Simulation summary

Crystal, Space group, Functional, Computed smallest direct gap [eV]
CsNa2SbSe4, "I-42m, No. 121", LDA+SOC, 1.544